interstitial O in amorphous InGaZnO4 of low density (5.24 g/cm³), mean over sites
functional: HSE06
remark: a learned potential made the glass; not checked against measurements, and a related check on crystals missed; the RPA puts such levels lower in energy
E_CBM - E(0/-2): 1.07 eV